PBEsol predicts that Ag9Cu in Pmmm (remark: without LO-TO splitting) has a maximum zone-center phonon frequency (no LO-TO splitting) of 184 cm-1.

HSE06 gives MoRu3Ge4 in R3 a calculated band gap E_g of 0.00 eV.

HISS predicts that ZrMnIrGe in F-43m has an average electron effective mass of 0.67 m_0.

PBEsol predicts that Cr2Fe in P-3m1 has a volume per atom of 11.0 Å3/atom.

rev-vdW-DF2 gives Ga2Al3B3P8 in P-6m2 a R at 589 nm of 42.66 %, a real refractive index (589 nm) of 2.858, an imaginary refractive index (589 nm) of 2.248, a real refractive index (193 nm) of 1.304 and an imaginary refractive index (193 nm) of 2.655.

HSE06 gives Sr4Bi3SbO14 in C2/m a calculated lowest direct bandgap of 1.955 eV.

PET-MAD-S 1.6 (machine-learned potential) gives MoCu8 in I4/mmm (remark: without LO-TO splitting) a maximum zone-center phonon frequency (no LO-TO splitting) of 267 cm-1.

HISS predicts that Co4Pd3Ni3 in P3m1 (-2% strain applied along the [11-20] axis) has a calculated band gap E_g of 0.00 eV.

TASK predicts that GeHfO3 in Pm-3m has a calculated lowest direct bandgap of 2.702 eV.

PBEsol gives Pb2ZnWO6 in Fm-3m (on the lattice of Ba2ZnWO6) a calculated band gap E_g of 2.65 eV.

revM11 predicts that Ba3CaO4 in Cmmm has a calculated band gap E_g of 8.40 eV.

PBEsol gives CaCoF5 in C2/m (-3% biaxial strain in the (001) plane) a max. atomic spin moment m_s of 3.027 μ_B, an E(ε) − E(0) of 21.54 meV/atom and a ⟨σ_∥⟩ (tension positive) of -7.872 GPa.

SevenNet-l3i5 (machine-learned potential) gives LaAuGa in P63/mmc (remark: without LO-TO splitting) a maximum zone-center phonon frequency (no LO-TO splitting) of 150 cm-1.

r2SCAN+D3(BJ) predicts that TaNbSSe3 in P-3m1 (pressurized to 8 GPa) has an elastic tensor component C33 of 155.3 GPa, an elastic tensor component C44 of 10.64 GPa and a Poisson's ratio (Voigt–Reuss–Hill average) of 0.350.

HSE06 predicts that Hf2TaWS8 in P3m1 has an electronic DOS in a window of about ±0.4 eV centered on the Fermi energy of 0.239 states/eV per atom.

HSE06 gives Al2B2P3As in P3m1 a calculated band gap E_g of 0.80 eV.